DFT results

r²SCAN run on Cs2TlLuF6 (Fm-3m) finished: heat of formation = -3.33 eV per atom
r²SCAN run on Rb2CdO2 (Pbcn) finished: heat of formation = -1.25 eV per atom
r²SCAN+rVV10 run on C6H16AuBF4N4 (C2/c) finished: heat of formation = -0.64 eV per atom
r²SCAN run on AlB2-type CaSi2 (P6/mmm) finished: heat of formation = -0.34 eV per atom; vs experimental value: CaSi2 (R-3m): formation enthalpy = -151.04 kJ/mol
r²SCAN run on Ta4Nb2Si3C3 (C2/c) finished: heat of formation = -0.59 eV per atom
r²SCAN run on Ca2Ni3Ge2 (Pmma) finished: heat of formation = -0.51 eV per atom
r²SCAN run on Sc3Pd7Si4 (C2/m) finished: heat of formation = -0.90 eV per atom
r²SCAN run on Na2ZnRh2O6 (C2/m) finished: heat of formation = -1.29 eV per atom
r²SCAN+rVV10 run on SrAgSb2 (Pnma) finished: heat of formation = -0.59 eV per atom
r²SCAN+rVV10 run on Sc3Br7Cl (Cm) finished: heat of formation = -1.96 eV per atom
r²SCAN run on Li4Sc3AlSe8 (R-3m) finished: heat of formation = -1.65 eV per atom
r²SCAN run on Co4GaAl3 (Pmmm) finished: heat of formation = -0.45 eV per atom
r²SCAN run on SrRhRuO6 (P312) finished: heat of formation = -1.50 eV per atom
r²SCAN+rVV10 run on K3Ga3As4 (Pnna) finished: heat of formation = -0.59 eV per atom
r²SCAN run on Fe5AlSi4 (P4/mmm) finished: heat of formation = -0.28 eV per atom
r²SCAN run on Sc5MoN6 (C2/m) finished: heat of formation = -1.90 eV per atom
r²SCAN run on K2NaCdF6 (P21/c) finished: heat of formation = -2.55 eV per atom
r²SCAN run on NiRuGaAl (F-43m) finished: heat of formation = -0.54 eV per atom
r²SCAN run on Fe7Al4Ge6 (Im-3m) finished: heat of formation = 0.00 eV per atom
r²SCAN run on Cs2SiH4F2 (C2/m) finished: heat of formation = -1.30 eV per atom
r²SCAN+rVV10 run on AlTe (P-6m2) finished: heat of formation = -0.44 eV per atom
r²SCAN run on BaCu4Se4 (I4/m) finished: heat of formation = -0.59 eV per atom
r²SCAN+rVV10 run on CsRbBeI4 (P21/m) finished: heat of formation = -1.33 eV per atom
r²SCAN run on LaMgCu2Al (I-4m2) finished: heat of formation = -0.24 eV per atom